Formula	Case	Functional	Remark	Result
InN(101̄0) surface without adsorbates	neutral Sc atom on In's site, 1.61 nm² slab cell	RPBE//r2SCAN+rVV10	r2SCAN+rVV10 missed its lab check	ΔE_seg(L6→L1, the top layer), negative for favourable segregation 0.09 eV; E_seg(6→2), negative = favourable -0.09 eV; 6th-to-3rd-layer segregation energy, negative when segregation is favoured 0.04 eV; E_seg(6→4), negative = favourable 0.01 eV
GaP(110) surface without adsorbates	neutral Se atom on P's site, 1.25 nm² slab cell	RPBE//r2SCAN+rVV10	r2SCAN+rVV10 missed its lab check; may include the trapping of the dopant's carrier	ΔE_seg(L6→L1, the top layer), negative for favourable segregation -1.02 eV; E_seg(6→2), negative = favourable -0.39 eV; 6th-to-3rd-layer segregation energy, negative when segregation is favoured -0.36 eV; E_seg(6→4), negative = favourable -0.24 eV
InAs(110) surface without adsorbates	neutral P atom on As's site, 1.57 nm² slab cell	r2SCAN+rVV10	this method missed its lab check	ΔE_seg(L6→L1, the top layer), negative for favourable segregation 0.18 eV; E_seg(6→2), negative = favourable 0.00 eV; 6th-to-3rd-layer segregation energy, negative when segregation is favoured 0.03 eV; E_seg(6→4), negative = favourable 0.00 eV
GaP(110) surface without adsorbates	neutral Si atom on Ga's site, 1.25 nm² slab cell	HSE06-D3(BJ)//r2SCAN+rVV10	r2SCAN+rVV10 missed its lab check; its electronic state is in doubt	ΔE_seg(L6→L1, the top layer), negative for favourable segregation -0.86 eV; E_seg(6→2), negative = favourable -0.58 eV; 6th-to-3rd-layer segregation energy, negative when segregation is favoured -0.39 eV; E_seg(6→4), negative = favourable -0.25 eV
chlorine-terminated Ge(110) surface	neutral Sb atom on Ge's site, 1.36 nm² slab cell	RPBE//r2SCAN+rVV10	r2SCAN+rVV10 missed its lab check; includes the strain of a crowded layer	ΔE_seg(L6→L1, the top layer), negative for favourable segregation -0.44 eV; E_seg(6→2), negative = favourable -0.39 eV; 6th-to-3rd-layer segregation energy, negative when segregation is favoured -0.10 eV; E_seg(6→4), negative = favourable -0.07 eV; E_seg, sixth layer → top layer, with the top-site Cl released as ½ Cl₂ gas (negative = favourable) -0.47 eV
GaAs(110) surface without adsorbates	neutral Sn atom on Ga's site, 1.35 nm² slab cell	HSE06-D3(BJ)//r2SCAN+rVV10	r2SCAN+rVV10 missed its lab check; its electronic state is in doubt	ΔE_seg(L6→L1, the top layer), negative for favourable segregation -1.22 eV; E_seg(6→2), negative = favourable -0.50 eV; 6th-to-3rd-layer segregation energy, negative when segregation is favoured -0.34 eV; E_seg(6→4), negative = favourable -0.23 eV
InSb(110) surface without adsorbates	neutral Bi atom on Sb's site, 1.80 nm² slab cell	HSE06-D3(BJ)//r2SCAN+rVV10	r2SCAN+rVV10 missed its lab check	ΔE_seg(L6→L1, the top layer), negative for favourable segregation -0.27 eV; E_seg(6→2), negative = favourable -0.01 eV; 6th-to-3rd-layer segregation energy, negative when segregation is favoured -0.02 eV; E_seg(6→4), negative = favourable 0.00 eV
GaP(110) surface without adsorbates	neutral C atom on P's site, 1.25 nm² slab cell	rev-vdW-DF2//r2SCAN+rVV10	r2SCAN+rVV10 missed its lab check	ΔE_seg(L6→L1, the top layer), negative for favourable segregation 0.21 eV; E_seg(6→2), negative = favourable -0.10 eV; 6th-to-3rd-layer segregation energy, negative when segregation is favoured 0.09 eV; E_seg(6→4), negative = favourable -0.03 eV
GaSb(110) surface without adsorbates	neutral Mg atom on Ga's site, 1.58 nm² slab cell	HSE06-D3(BJ)//r2SCAN+rVV10	r2SCAN+rVV10 missed its lab check; its electronic state is in doubt	ΔE_seg(L6→L1, the top layer), negative for favourable segregation -0.17 eV; E_seg(6→2), negative = favourable -0.20 eV; 6th-to-3rd-layer segregation energy, negative when segregation is favoured -0.02 eV; E_seg(6→4), negative = favourable -0.02 eV